Computed values

- RhSi3As2 in P1, Ir substituting for Rh (site 1 of 2), 1 in 6: r²SCAN+rVV10 ΔE_sub -0.03 eV
- Nb3Te in Pm-3n, Ga substituting for Nb, 1 in 24: OFR2 electronic DOS in a window of about ±0.4 eV centered on the Fermi energy 0.590 states/eV per atom